Calculated properties

Within r²SCAN, La2Ni3PdSb4 (P4/nmm) is found to have a volume of 20.8 Å³/atom.
Nb4Mo10P7S14 (P321) was studied in r2SCAN+rVV10, where its volume equals 17.4 Å³/atom.
Within HSE06, cubic In3GaGeTe4 (Pa-3, #205) is found to have a computed band gap of 1.16 eV.
FeCo2Pt3 (Cmmm) was studied in r²SCAN, where its density equals 15.45 g/cm³, its energy above competing phases equals 9 meV/atom, its cohesive energy equals 5.40 eV/atom and its states at Fermi level equals 0.63 per eV per atom.
Within r²SCAN, orthorhombic TaMo2Ga2B4 (Immm, #71) is found to have a shear modulus of 165 GPa and a Young's modulus of 407 GPa.
monoclinic Sm3AlO6 (P2_1/c, #14) was studied in r2SCAN+rVV10, where its density equals 7.46 g/cm³ and its energy above competing phases equals 128 meV/atom.
A (100)-oriented surface of tetragonal Sr2HgBi (P4/mmm, #123) was studied in r2SCAN+rVV10, where its surface energy equals 0.64 J/m2.
A (0001)-oriented surface of α-Sr3(PO4)2 (R-3m, #166) was studied in r²SCAN, where its surface energy equals 0.63 J/m2.